First-principles data

PET-OMat-S (machine-learned potential) predicts that RuNiGaAl (space group #99) (remark: without LO-TO splitting) has a highest Γ-point phonon frequency of 333 cm^-1.
SevenNet-l3i5 (machine-learned potential) predicts that Hf2TaC3 (space group #164) (remark: without LO-TO splitting) has a highest Γ-point phonon frequency of 624 cm^-1.
SevenNet-0 (machine-learned potential) predicts that In3PAs2 (space group #44) (remark: without LO-TO splitting) has a highest Γ-point phonon frequency of 287 cm^-1.
SevenNet-l3i5 (machine-learned potential) predicts that Pb2CGe (space group #160) (remark: without LO-TO splitting) has a highest Γ-point phonon frequency of 399 cm^-1.
PBE predicts that CoCu2 (space group I4/mmm) (remark: without LO-TO splitting) has a highest Γ-point phonon frequency of 236 cm^-1.
PET-OMAD-S+D3(BJ) (machine-learned potential) predicts that YScCl6 (space group #146) (remark: without LO-TO splitting) has a highest Γ-point phonon frequency of 319 cm^-1.
PET-OMAD-S (machine-learned potential) predicts that TaW3Ag (space group #8) (remark: without LO-TO splitting) has a highest Γ-point phonon frequency of 190 cm^-1.
PET-OMat-S+D3(BJ) (machine-learned potential) predicts that WMoS2Se2 (space group #6) (remark: without LO-TO splitting) has a highest Γ-point phonon frequency of 428 cm^-1.
MACE-MPA-0 (machine-learned potential) predicts that TaWGe2Si2 (space group #12) (remark: without LO-TO splitting) has a highest Γ-point phonon frequency of 318 cm^-1.
PET-OMat-S (machine-learned potential) predicts that CoAgAl2 (space group #123) (remark: without LO-TO splitting) has a highest Γ-point phonon frequency of 351 cm^-1.
PET-OMAD-S (machine-learned potential) predicts that TiNbGe4 (space group #22) (remark: without LO-TO splitting) has a highest Γ-point phonon frequency of 295 cm^-1.
PBEsol gives TaNbC (space group #156) (remark: without LO-TO splitting) a highest Γ-point phonon frequency of 653 cm^-1.